Computed values

Calculations on near-interfacial V_O defect with one N atom added, a-Al2O3 on a-InGa3Zn2O8 (0.7 Å into the amorphous Al2O3 from interface 1) with hybrid DFT (HSE06) (remark: one site in one model) yield a net spin moment (charge state +4) of 1 μB, a length of the N atom's shortest bond, to O (charge state +4) of 1.291 Å, an intrinsic atomic orbital (IAO) charge of the N atom (charge state +4) of 0.15 e and a largest Hirshfeld spin of one atom, on N (charge state +4) of 0.58 μB. Calculations on a Zn atom (bonded to 3 O and 1 H; to 4 O without the defect; 1.73 Å from the defect) at an O vacancy holding one H (charge -1; as H on metal; the missing O was bonded to 2 In and 2 Zn; nearest metals Zn at 1.7 Å, Zn at 2.0 Å, In at 2.1 Å, In at 2.1 Å and In at 3.1 Å) in amorphous oxide with a metal composition of In:Ga:Zn = 1:1:2 with DFT (r2SCAN) (remark: not checked against measurements; a learned potential made the glass; it may ionize in a larger cell; metals trap two of the electrons, and in HSE06 such forms are almost never as stable as charge +1; without the cell's charged background, about 0.2 eV higher per unit of positive charge; with the core hole its sign may differ) yield an initial-state Zn 1s binding-energy shift (relative to its element's mean in the defect-free film) of 0.39 eV and an initial-state Zn 1s binding-energy shift (relative to the same atom without the defect) of 0.57 eV. With DFT (PBEsol), we obtain for the band of the Si-O stretch of OH bonded to Si (one mode per cell) at the reacting site after the step O-SiMe3* + GaMe3 → O-GaMe2* + SiMe4 (earlier: SiMe3(NMe2) binds at O-H and loses NMe2 as HNMe2) on (101) surface of α-cristobalite SiO2 with 4.9 Q³ silanols/nm² (1.6 nm² cell) (remark: not checked against measurements; the product may have lower forms) an infrared intensity (per cell, field normal to the surface) of 45 km/mol. With ωB97M-V//r2SCAN+rVV10, we obtain for the reaction OH* + H2S → SH* + H2O (surface group's replacement) on hydroxyl-covered β-Ga2O3(010) surface bearing 5.8 terminal and 5.8 bridging OH groups nm⁻² (1.37 nm² cell) (remark: not checked against measurements) an adsorption energy before reaction (negative if bound) of -0.52 eV, a reaction energy (from the separated reactants to the separated products) of -0.18 eV, a reaction energy (from the separated reactants to the adsorbed products, before desorption) of -0.65 eV and a desorption energy of the gaseous product of 0.47 eV. With DFT (r2SCAN), we obtain for an O atom (bonded to 1 In and 2 Ga; 3.55 Å from the defect) at interstitial H (charge +1; as a hydroxyl; nearest metals Ga at 2.4 Å, Ga at 2.5 Å, Ga at 2.9 Å, Ga at 2.9 Å and In at 3.4 Å) in amorphous oxide with a metal composition of In:Ga:Zn = 2:3:1 (remark: not checked against measurements; a learned potential made the glass; without the cell's charged background, about 0.2 eV higher per unit of positive charge; with the core hole its sign may differ) an initial-state O 1s binding-energy shift (relative to its element's mean in the defect-free film) of 0.16 eV and an initial-state O 1s binding-energy shift (relative to the same atom without the defect) of 0.10 eV. With HSE06 ΔSCF on r2SCAN geometries, we obtain for the Cl-B pair (Cl(C)–B(C)) in 4H-silicon carbide (4H polytype, charge 0, on the C site with 4 Si at 1.88 to 1.90 Å and the C site with 4 Si at 1.89 Å, atom: Si with 2 C at 1.83 to 1.84 Å, 1 B at 1.85 Å and 1 Cl at 2.30 Å, 1.9 Å from the defect) (remark: such values missed their lab check; the frozen core may make Si's shifts 10 to 20% too large) a core-level Si 2p binding-energy shift (relative to the same site in the perfect crystal) of 0.13 eV and a core-level Si 2p binding-energy shift (relative to the mean over Si's sites in the perfect crystal) of 0.15 eV. With hybrid DFT (HSE06), we obtain for Al-site La (La(Al)) in alpha-alumina (R-3c) (net spin 2 μB at charge +2 and 1 μB at charge +1) (remark: the carrier moves to other atoms on the way, and a lower barrier may exist; the carrier changes its orbital on the way; such barriers missed their lab check, and real ones can be far lower) a classical capture barrier from the configuration-coordinate curves (hole capture at charge +1) of 0.14 eV and a Marcus capture barrier (hole capture at charge +1) of 0.14 eV. With HSE06 on r2SCAN geometries, we obtain for an O atom (bonded to 1 Ga and 2 Zn; 2.83 Å from the defect) at an O vacancy with one H 2.1 Å away (charge +1; as H on metal; the missing O was bonded to 3 Ga; the metals nearest to the vacant site are Ga at 1.9 Å, Ga at 2.2 Å, Ga at 2.4 Å, Zn at 2.6 Å and Zn at 2.7 Å) in gallium zinc oxide (amorphous, 1 Ga per 2 Zn) (remark: such values missed their lab check; a learned potential made the glass) a quadrupole coupling C_Q of ¹⁷O of 4.35 MHz. Calculations on an O vacancy near the interface of m-HfO2(001) on a-SiO2 (2.2 Å into the amorphous SiO2 from interface 1, total charge 0, reaction: among the atoms of Si-Si + HCl, a step that breaks Si-Si and Cl-H and forms Hf-Cl, Hf-O, Si-Cl, Si-O and Si-H) with DFT (r2SCAN) (remark: one path at one site in one model; a more direct path may be much lower; HSE06 and r2SCAN have different tops; r2SCAN's zero-point terms may not suit the hybrids; only H's modes are counted; not checked against measurements) yield a zero-point correction to the forward barrier (with hydrogen) of -0.085 eV, a zero-point correction to the forward barrier (with deuterium) of -0.060 eV, a zero-point correction to the reverse barrier (with hydrogen) of -0.125 eV, a zero-point correction to the reverse barrier (with deuterium) of -0.088 eV, a zero-point correction to the reaction energy (with hydrogen) of 0.040 eV and a zero-point correction to the reaction energy (with deuterium) of 0.029 eV. Calculations on oxygen vacancy (V_O) in amorphous indium zinc oxide with In:Zn = 1:3 (153-atom sample no. 5) with HISS + transition-state theory with r2SCAN prefactors (remark: a learned potential made the glass; not checked against measurements) yield a log10 of the defect's diffusivity in cm²/s (charge +2, at 100 °C) of -20.4, a log10 of the defect's diffusivity in cm²/s (charge +2, at 200 °C) of -16.0, a log10 of the defect's diffusivity in cm²/s (charge +2, at 300 °C) of -13.2 and a log10 of the defect's diffusivity in cm²/s (charge +2, at 400 °C) of -11.2. With harmonic transition-state theory on optB88-vdW//rev-vdW-DF2, we obtain for the reaction Ni(tmeda)Cl* + Al(C2H5)3Cl* → Ni(tmeda)(C2H5)Cl* + Al(C2H5)2Cl* on Al-terminated NiAl(100) (tmeda: tetramethylethylenediamine) (remark: the same calculation in rev-vdW-DF2 missed its lab check on barriers; a bond is so stretched that an adsorbate may be little more than its pieces; a pose with a barely broken bond is lower; close to its periodic image, so may depend on the cell's size; a much lower path may exist; only an estimate, as no saddle converged; further bonds break past the saddle) a log10 of the backward rate constant in s⁻¹ (300 °C, per site at unit coverages) of 1.5. With DFT (r2SCAN), we obtain for a Se vacancy defect (v(Se)) in zinc-blende ZnSe (charge 0) (remark: the vacancy's electrons may be shared out unevenly) a Bader charge of Zn (mean over 3 atoms 1.9 Å from the defect's centre) of 0.56 e, a Bader charge of Zn (one atom 3.0 Å from the defect's centre) of 0.76 e, a Bader charge of Se (mean over 6 atoms 3.8 Å from the defect's centre) of -0.80 e, a Bader charge of Se (mean over 3 atoms 3.9 Å from the defect's centre) of -0.80 e and a Bader charge of Se (mean over 3 atoms 4.0 Å from the defect's centre) of -0.79 e. Calculations on Li-site Bi (Bi(Li)) in ferroelectric lithium niobate (R3c) (in the growth that favours it most, with chemical potentials relative to the elements of 0 eV for Bi and -2.58 eV for Li) with r2SCAN with HSE06 band edges (remark: not checked against measurements) yield a formation energy with Fermi level at valence band top (charge +3) of -7.02 eV, a formation energy with Fermi level at valence band top (charge +2) of -5.25 eV and a formation energy with Fermi level in mid gap of -0.22 eV. Calculations on boundary diffusion of F along the Σ5 (001) TGB in face-centered cubic Rh with DFT (PBEsol) (remark: the same calculation in r2SCAN missed its lab check) yield an energy of the substitutional F above the most stable state of F there of 0.00 eV, an energy of the pair of substitutional F and a vacancy on Rh sites above the most stable state of F there of 0.85 eV and an energy of the interstitial F above the most stable state of F there of 0.62 eV. With harmonic transition-state theory on rev-vdW-DF2, we obtain for the dissociation of adsorbed NH3 into adsorbed NH2 and H on Mo(110) at an EtCp precoverage of 2.3 nm⁻² (1.75 nm² cell) (remark: this method missed its lab check on clean surfaces' barriers) a log10 of the forward rate constant in s⁻¹ (200 °C) of 9.0, a log10 of the forward rate constant in s⁻¹ (300 °C) of 9.7, a log10 of the forward rate constant in s⁻¹ (400 °C) of 10.2 and a log10 of the backward rate constant in s⁻¹ (300 °C, per site at unit coverages) of -1.2. Calculations on γ-InSe (R3m) with Si on 2% of the In sites (3.4×10²⁰ cm⁻³) (bulk layered crystal, periodic array of neutral dopants, site beside 3 Se and 1 In (in its layer's lower half, along z), at the undoped r2SCAN+rVV10 lattice, site symmetry 3m, no spin-orbit coupling) with r2SCAN on r2SCAN+rVV10 geometries (remark: not checked against measurements; another form is close in energy, and other methods may prefer it) yield a band velocity relative to the undoped band's (corrected for the array's band folding, at the Fermi surface) of 0.93, a spectral weight kept by the unfolded band (at the Fermi surface) of 92 %, a share of the band on Si (at the Fermi surface) of 3.5 % and a share of the band on the replaced atom before doping (at the Fermi surface) of 1.5 %. Calculations on the 12 Zn atoms in amorphous In-Ga-Zn oxide (In:Ga:Zn = 3:2:1) (defect-free, quenched sample 4) with r2SCAN with semicore states (remark: such values missed their lab check; a learned potential made the glass) yield a mean size of the quadrupole coupling C_Q of ⁶⁷Zn (over all) of 21.3 MHz, a mean size of the quadrupole coupling C_Q of ⁶⁷Zn (over the 7 bonded to 4 O) of 25.5 MHz and a mean size of the quadrupole coupling C_Q of ⁶⁷Zn (over the 5 bonded to 5 O) of 15.5 MHz. With DD-r2SCAN, we obtain for Li on Mg's site next to N on O's site in MgO (Fm-3m) (in its lowest form at each charge) (remark: not checked against measurements) a transition level above valence band (0/-1) of 2.81 eV, a pressure coefficient of the transition level's height above the valence band (0/-1) of 3 meV/GPa and a pressure coefficient of the transition level's depth below the conduction band (0/-1) of 61 meV/GPa. With G0W0@r2SCAN + r2SCAN relaxation energies, we obtain for Ag on Hf's site in HfZrO4 (P21) (an ordered alloy) (remark: less sure for a partly filled d or f shell; the host's gap may be too narrow; not converged with the cell's size; not checked against measurements) a transition level above valence band (0/-1) of 1.12 eV, a transition level above valence band (-1/-2) of 1.90 eV and a transition level above valence band (-2/-3) of 2.95 eV. With r2SCAN+rVV10, we obtain for lattice diffusion of O in Ru (remark: the same calculation in r2SCAN missed its lab check) an activation energy including any defect formation of 1.13 eV. With ωB97M-V/SMD//B3LYP-D4 with no outer waters, we obtain for [Sr(C3H2O4)(H2O)7] (solvent: water) (square antiprismatic, singlet, ligand bound by 1 carboxyl O; ligand, in any protonation state: malonate) a Wiberg bond order from Sr to the ligand's carboxyl O of 0.06 and a Wiberg bond order from Sr to water of 0.05. Calculations on B in an interstitial position (B(i)) in zinc-blende aluminum arsenide (in the lowest form on its migration path) with DFT (PBEsol) (remark: a rival form or path lies close; not checked against measurements) yield a lowest principal value of the elastic dipole (positive if it expands the crystal) (charge -1, Fermi level at the valence band top) of 4.9 eV, a middle principal value of the elastic dipole (positive if it expands the crystal) (charge -1, Fermi level at the valence band top) of 5.5 eV and a highest principal value of the elastic dipole (positive if it expands the crystal) (charge -1, Fermi level at the valence band top) of 8.6 eV. With hybrid DFT (HSE06), we obtain for Ca on Al's site next to Mg on Al's site in wurtzite AlN (P63mc) (in its lowest form at each charge) (remark: the spin is unsure; its two charges lie on unlike sites or axes; not checked against measurements) a transition level above the valence band top at a hydrostatic volume change of -1.5% (+1/0) of 0.356 eV, a transition level above the valence band top at a hydrostatic volume change of +1.5% (+1/0) of 0.359 eV, a transition level above the valence band top at -2% biaxial strain in the (001) plane (+1/0) of 0.471 eV, a transition level above the valence band top at +2% biaxial strain in the (001) plane (+1/0) of 0.235 eV, a transition level above the valence band top at -1% strain under uniaxial stress along [100] in the most favourable orientation (+1/0) of 0.383 eV and a transition level above the valence band top at +1% strain under uniaxial stress along [100] in the most favourable orientation (+1/0) of 0.332 eV. With DFT (r2SCAN), we obtain for sigma-5 (310)[001] symmetric tilt grain boundary in fcc Cu with Br impurity (one solute atom per 0.81 nm²) (remark: not checked against measurements) a free-surface segregation energy from a substitutional site in bulk Cu (negative if bound) (solute at its most stable site on either fracture surface) of -4.61 eV.